crystal & symmetry & system & method & calculated VBM–CBM gap [eV] & experiment \\
\hline
Ca2 O3 Sc1 & - & thin (001)-oriented layer, ≈10-Å-thick layer, film plane {110} in the underlying cubic frame, outermost Ca exchanged for Sr & r2SCAN & 0.0 & - \\
orthorhombic Cu2 Hg1 Si1 Te4 & Pmn2$_1$ & - & r2SCAN0 & 1.8 & - \\
hexagonal Ir1 Sb1 & P6$_3$/mmc & (11-20) face, slab thickness = 10.0 Å & PBEsol & 0.0 & - \\
ZrSnO4 & I-4m2 & (100) surface, 4.0 Å film & HISS+SOC & 5.3 & - \\
RbMoBr6 & R-3m & - & PBEsol & 0.0 & - \\
SrO2 & Pnma & - & MGGAC & 3.3 & - \\
monoclinic Ir3 Mg2 Zn6 & C2/m & (100) face, slab thickness = 8.6 Å & r2SCAN+SOC & 0.0 & - \\
GeTe & P4/m & (001) surface, 9.9 Å film & HSE06 & 1.2 & bulk GeTe (R3m): optical gap 0.8 eV (crystalline, approximate absorption edge, probably Burstein-shifted above the true gap) \\
monoclinic Se2 Te1 & C2/m & isolated sheet, 2-layer slab & r2SCAN+D3(BJ) & 1.2 & - \\
In2Ga7BN10 & P1 & - & PBE0 & 3.1 & - \\
tetragonal Nb2 Ru3 Y1 & P4/mmm & (110) face, slab thickness = 6.7 Å & HSE06 & 0.0 & - \\
monoclinic Co1 Pd12 Rh2 & C2/m & - & PBEsol+DMFT & 0.0 & - \\
CsGeSbBr6 & P312 & (11-20) surface, 3.6 Å film & HSEsol & 3.0 & - \\
tetragonal Cs2 Cu1 I6 Mn1 & I4/mmm & - & r2SCAN+rVV10 & 0.0 & - \\
orthorhombic Bi3 La4 Mg4 O2 Sb1 & Amm2 & - & HSE06 & 0.0 & - \\
monoclinic S6 Sn1 Ta1 Ti1 & Cm & - & LDA & 0.0 & - \\